| compound | symmetry | system | theory | remark | result |
|---|---|---|---|---|---|
| TaGe | #198 | Si_Ge, 1 in 16 | HSE12s | - | density of states within about 0.4 eV of the Fermi level 0.271 states/eV per atom |
| PdPtGe | #129 | (100) facet, 5.7 Å film | r2SCAN+SOC | - | surface energy 1.39 J/m² |
| FeRh2Al3 | #123 | (101) facet, 8.3 Å film | WC | - | net moment 0.17 μB per atom |
| CaPdPtGe2 | #119 | neutral V_Ca, 25-atom cell | SOGGA | - | density of states within about 0.4 eV of the Fermi level 0.506 states/eV per atom |
| ZrTi2Sn2S10 | #12 | two-dimensional crystal, 1 layer | r2SCAN+D3(BJ) | - | mean distance to the nearest neighbour 2.462 Å; height between the outermost atoms 3.056 Å; lattice constant a 3.570 Å; lattice constant b 31.18 Å |
| AuCuSeS3 | #11 | - | PBEsol | - | mean electron mass 0.72 electron masses |
| Ti15RhAl8C8 | #156 | - | SCAN | - | density of states within about 0.4 eV of the Fermi level 0.449 states/eV per atom |
| LaRhPdP2 | #129 | (100) facet, 8.4 Å film | PET-OMAD-S (machine-learned potential) | - | surface energy 1.07 J/m² |
| Ba2Ca2PBiO | #107 | Rb_Ba (6-fold site), 1 in 10 | r²SCAN | doubtful | substitution energy 1.88 eV |
| Ir4Cu | #87 | (101) facet, 12.8 Å film | MACE-MPA-0 (machine-learned potential) | - | surface energy 2.66 J/m² |
| V3Al | #65 | neutral Vac_V (next to 14 V), 36-atom cell, Al-rich | SevenNet-l3i5 (machine-learned potential) | - | defect formation energy 2.95 eV |
| CrRu3 | #187 | (11-20) facet, 4.0 Å film | HSE06 | doubtful: it includes the strain energy of another functional's geometry | surface energy 2.98 J/m² |
| CrRh2Pt3 | #8 | - | PBEsol | - | net moment 0.09 μB per atom |
| ScSbO4 | I41md | Sn substituting for Sb, 1 in 4 | vdW-DF-cx | doubtful | net spin moment of the cell 0.496 μB; largest spin moment on one atom 0.118 μB |
| antifluorite dimagnesium silicide | - | (111) facet, 11.0 Å film | r2SCAN+rVV10 | - | ionization potential 3.43 eV |
| SnSi5 | #36 | Ga_Si (site 2 of 5), 1 in 30 | HSE06 | - | density of states within about 0.4 eV of the Fermi level 0.062 states/eV per atom |
| ordered PbS0.875Se0.125 | #65 | neutral Se_S (site 3 of 3), 32-atom cell | HSE06 | - | calculated widest gap near the Fermi level 0.624 eV; calculated gap between filled and empty levels 0.624 eV |
| Ti3Ru | #71 | (010) facet, 13.3 Å film | HSE06 | - | calculated band gap 0.00 eV |
| Cu2Sn3 | - | (0001) slab, about 13 Å thick, with Sb for the outermost Sn | HSE06 | - | density of states within about 0.2 eV of the Fermi level 0.327 states/eV per atom |
| CaCuSb | #194 | (11-20) facet, 4.4 Å film | HSE06 | - | calculated band gap 1.64 eV |
| Sr2Ga3 | #63 | neutral V_Ga (site 2 of 3), 50-atom cell, Sr-rich | SevenNet-0 (machine-learned potential) | - | defect formation energy 0.40 eV |
| Sc3Pt2In | #123 | (101) facet, 9.4 Å film | PBEsol | - | density of states within about 0.2 eV of the Fermi level 0.764 states/eV per atom |
| Au5Ag2 | #2 | neutral Au_Ag, 28-atom cell, Ag-rich | PBEsol | - | defect formation energy 0.16 eV |
| Mg2SnZnO4 | #25 | Cu_Zn, 1 in 4 | r2SCAN+D3(BJ)-ATM | - | net spin moment of the cell 1 μB; largest spin moment on one atom 0.516 μB |